Computed values

At the r²SCAN level, interstitial hydrogen in amorphous indium tungsten oxide (In:W = 14:1) (-1 charge state, H–In bond lengths 1.89 Å and 2.18 Å, shortest H···O distance 2.61 Å) (remark: a learned potential made the glass; this method's wavenumbers just missed their lab check) shows a maximum harmonic vibrational wavenumber of H of 1266 cm⁻¹ and a H Bader charge of -0.45 e.
At the PBEsol on HSE06 geometries level, Ni on the Ge site in argutite (germanium(IV) oxide) (charge -2, spin 1, about D2h symmetry, nucleus: Ge with 6 O at 1.80 to 1.93 Å, 3.43 Å from the atom with the most spin, mean of 4 alike) (remark: the isotropic part lacks core polarization) shows an a<sub>iso</sub>(⁷³Ge) of -7.05 MHz and a b(⁷³Ge) (hyperfine tensor with A∥ = a + 2b) of -0.12 MHz.
According to r²SCAN+rVV10, the band of the bend of CH bonded to two C and Ru (the 5th highest in wavenumber of 6 such; 2 modes per cell) at the reacting site after the step RuCp2 → Ru(C5H5)* + C5H5* on Ir(111), with a quarter layer of O in fcc hollows (2×2) (1.0 nm² cell) (remark: not checked against measurements; the product may have lower forms) has a surface-normal component of the infrared intensity per cell of 0.4 km/mol.
At the r²SCAN-D4/SMD//B3LYP-D4 level, Si–N bond scission in aqueous SiF<sub>3</sub>-NHCH<sub>3</sub>, a molecular model of SiCN, by H2O with the aid of H<sub>3</sub>PO<sub>4</sub> (plus 3 explicit H2O, etchant conc. 1 M, proceeding associatively) (remark: this method missed its lab check) shows a ΔG(TS4) vs. separated reactants (Si-O breaks, H transfer, 25 °C) of -19.7 kJ mol⁻¹, a G(INT4, adduct) − G(separated reactants) at 25 °C of -57.7 kJ mol⁻¹, a relative Gibbs energy of transition state 5 (Si–N scission, 25 °C, separated reactants = 0) of -13.7 kJ mol⁻¹ and a ΔG<sub>PC</sub> relative to isolated reactants (T = 25 °C) of -79.5 kJ mol⁻¹.